Task: estimate the r2SCAN meta-GGA result for Yb3BiRu4O14 [R-3m].
Answer: resistivity times mean free path along worst axis 54.7 ×10⁻¹⁶ Ω m² and spin polarisation of current 53 %

Task: estimate the r2SCAN meta-GGA result for Au4SnGe2 [C2/m].
Answer: resistivity times mean free path along worst axis 29.6 ×10⁻¹⁶ Ω m²

Q: What does r2SCAN meta-GGA give for Hf2ZrIr3 [Cmmm]?
A: The resistivity times mean free path along worst axis is 12.2 ×10⁻¹⁶ Ω m².

Q: What does r2SCAN meta-GGA give for CaIr4Sn6 [I-42m]?
A: The resistivity times mean free path along worst axis is 83.8 ×10⁻¹⁶ Ω m².

Q: What does r²SCAN+rVV10 give for La5As4S [Immm]?
A: The resistivity times mean free path along worst axis is 43.1 ×10⁻¹⁶ Ω m².

Q: What does r2SCAN meta-GGA give for MgAg6Al2 [P42/mnm]?
A: The resistivity times mean free path along worst axis is 12.5 ×10⁻¹⁶ Ω m².

Task: estimate the r2SCAN meta-GGA result for SrRhCuSb2 [P4/nmm].
Answer: resistivity times mean free path along worst axis 81.8 ×10⁻¹⁶ Ω m²

Task: estimate the r2SCAN meta-GGA result for RhAl6 [Cmcm].
Answer: resistivity times mean free path along worst axis 17.5 ×10⁻¹⁶ Ω m²